Q: What does r2SCAN+rVV10 give for Ba2MgSb2 in Ibam?
A: The energy to give off solid Sb is 2.23 eV per Sb atom.

Task: estimate the r2SCAN+rVV10 result for RaBa2Sb2 in Pnma, No. 62 (remark: the crystal is unstable).
Answer: energy to give off solid Sb 2.08 eV per Sb atom

Task: estimate the r2SCAN+rVV10 result for Ba2ZnSb2 in Ibam, No. 72.
Answer: energy to give off solid Sb 1.27 eV per Sb atom